amorphous 3:1:2 indium-gallium-zinc oxide, In atom (bonded to 6 O; 3.84 Å from the defect) at an O vacancy holding one H (charge +1; as H on metal; the missing O was bonded to 2 In and 2 Zn; nearest metals Zn at 1.9 Å, In at 2.1 Å, In at 2.9 Å, Zn at 3.1 Å and Ga at 3.1 Å) by LAK on r2SCAN geometries (remark: such values missed their lab check, which had only other elements; a learned potential made the glass) → ¹¹⁵In NQCC (C_Q) -213 MHz
amorphous InGaZnO4 with a low mass density of 5.24 g cm⁻³, In atom (bonded to 5 O at 2.02 to 2.35 Å), defect-free, melt-quenched sample 5 by HSE06 on r2SCAN geometries (remark: such values missed their lab check, which had only other elements; a learned potential made the glass) → ¹¹⁵In NQCC (C_Q) 247 MHz
amorphous 4:1:1 indium-gallium-zinc oxide, In atom (bonded to 5 O; to 6 O without the defect; 4.00 Å from the defect) at an O vacancy (charge +2; the missing O was bonded to 2 In and 1 Ga; nearest metals In at 2.1 Å, In at 2.2 Å, Ga at 2.2 Å, In at 3.2 Å and In at 3.9 Å) by HSE06 on r2SCAN geometries (remark: such values missed their lab check, which had only other elements; a learned potential made the glass) → ¹¹⁵In NQCC (C_Q) 160 MHz
amorphous 2:1:3 indium-gallium-zinc oxide, In atom (bonded to 5 O; 3.08 Å from the defect) (the higher in coupling of 2 such) at an O vacancy holding one H (charge -1; as H on metal; the missing O was bonded to 1 In, 2 Ga and 1 Zn; nearest metals Ga at 1.3 Å, In at 1.7 Å, Zn at 2.7 Å, Ga at 3.1 Å and Zn at 3.3 Å) by r2SCAN (remark: such values missed their lab check, which had only other elements; a learned potential made the glass; metals trap two of the electrons, and in HSE06 such forms are almost never as stable as charge +1) → ¹¹⁵In NQCC (C_Q) 186 MHz, quadrupolar asymmetry parameter ηQ 0.84
amorphous 10:1:1 indium-gallium-zinc oxide, In atom (bonded to 5 O; 3.89 Å from the defect) at an O vacancy (charge +2; the missing O was bonded to 4 In; nearest metals In at 2.2 Å, In at 2.5 Å, In at 2.6 Å, In at 2.6 Å and In at 3.7 Å) by r2SCAN (remark: such values missed their lab check, which had only other elements; a learned potential made the glass) → ¹¹⁵In NQCC (C_Q) -83 MHz, quadrupolar asymmetry parameter ηQ 0.82
amorphous In-Ga oxide (In:Ga = 3:1), In atom (bonded to 6 O at 2.08 to 2.32 Å), defect-free, quenched sample 4 by r2SCAN (remark: such values missed their lab check, which had only other elements; a learned potential made the glass) → ¹¹⁵In NQCC (C_Q) -160 MHz, quadrupolar asymmetry parameter ηQ 0.39
amorphous 1:1:2 indium-gallium-zinc oxide, In atom (bonded to 5 O at 2.10 to 2.25 Å), defect-free, melt-quenched sample 1 by LAK on r2SCAN geometries (remark: such values missed their lab check, which had only other elements; a learned potential made the glass; the sign means little, as η is near 1) → ¹¹⁵In NQCC (C_Q) 210 MHz
amorphous In-Ga-Zn oxide (In:Ga:Zn = 4:2:3), In atom (bonded to 6 O; 2.34 Å from the defect) at interstitial H (charge -1; as a hydroxyl; nearest metals In at 2.3 Å, Zn at 2.5 Å, In at 2.6 Å, Zn at 2.8 Å and In at 2.9 Å) by LAK on r2SCAN geometries (remark: such values missed their lab check, which had only other elements; a learned potential made the glass; metals trap two of the electrons, and in HSE06 such forms are almost never as stable as charge +1; includes a lasting rearrangement of the glass) → ¹¹⁵In NQCC (C_Q) 189 MHz